Sr3(BO3)2 (strontium orthoborate) [R-3c]; hybrid DFT (HSE06); theoretical lowest direct bandgap 6.31 eV
MgB2O4 [Pbcn]; hybrid DFT (HSE06); theoretical lowest direct bandgap 7.34 eV